compound & symmetry & case & functional & remark & result \\
\hline
tetragonal Sr$_{2}$PbZrO$_{6}$ & P4/mmm & - & SevenNet-0 (machine-learned potential) & - & average volume per atom 15.2 A^3/atom \\
cubic rubidium magnesium fluoride & Pm$\bar{3}$m & on the lattice of KMgF3 & DFT-HSE06 & - & calculated minimum direct band gap 10.16 eV \\
tetragonal GeBiSbSe$_{4}$ & I$\bar{4}$m2 & - & DFT-PBEsol & - & average volume per atom 26.3 A^3/atom \\
trigonal HfZrVN$_{3}$ & P$\bar{3}$m1 & P-3m1 order with 0% unlike pairs & MS2 & doubtful: it includes the strain energy of another functional's geometry & ΔE relative to the P3m1 configuration 3.322 meV atom⁻¹ \\
Ba4CoMoO8 & Cmmm & - & DFT-r2SCAN & - & magnetization M 0.00 Bohr magnetons per atom \\
InSbSe$_{3}$ & - & 2D slab & DFT-PBE & - & frequency of the lowest Γ-point optical mode (negative values denote imaginary frequencies) 25.55 cm-1 \\
orthorhombic Co$_{3}$NiSi$_{8}$ & Pmmm & +3% uniaxial strain along [001], other dimensions held & DFT-PBE & doubtful & energy relative to the unstrained structure 9.615 meV atom⁻¹ \\
monoclinic SnSi$_{2}$Ge$_{3}$ & Cm & Cm order with 44% unlike pairs & PET-MAD-S 1.6 (machine-learned potential) & - & bulk modulus B 66 GPa \\
La2GaAlO6 & P4/mbm & - & PBE+D3(BJ) & - & calculated E$_{gap}$ 3.54 eV \\
cubic La$_{2}$CoTiO$_{6}$ & Fm$\bar{3}$m & - & DFT-r2SCAN & not the ground state; doubtful: it includes the strain energy of another functional's geometry & formation energy from the elements -3.09 eV/atom \\
CrFeB4 & P-6m2 & - & PET-OMat-S (machine-learned potential) & - & frequency of the lowest Γ-point optical mode (negative values denote imaginary frequencies) 259.2 cm-1 \\
trigonal GaAl$_{2}$P$_{3}$ & P3m1 & - & GFN1-xTB (tight binding) & - & VRH shear modulus G 35.11 GPa; isotropic Young's modulus in the Voigt–Reuss–Hill (VRH) scheme 89.13 GPa; elastic modulus C$_{11}$ 117.0 GPa; elastic modulus C$_{12}$ 41.24 GPa; elastic modulus C$_{13}$ 35.03 GPa; elastic modulus C$_{33}$ 122.9 GPa \\
monoclinic Sc$_{3}$AlN$_{4}$ & Pm & -1% biaxial strain in the (010) plane & DFT-HSE06 & - & calculated minimum direct band gap 2.767 eV \\
trigonal Ga$_{3}$Al$_{3}$PAs$_{5}$ & P3m1 & - & DFT (LDA) & - & average volume per atom 21.9 A^3/atom \\
orthorhombic InAl$_{3}$P$_{2}$As$_{2}$ & Pmm2 & +0.8% uniaxial strain along [100] & GFN1-xTB (tight binding) & - & average volume per atom 22.7 A^3/atom \\
trigonal Cd$_{2}$PI & P3m1 & -0.8% biaxial strain in the (0001) plane & DFT (LDA) & - & calculated E$_{gap}$ 0.00 eV \\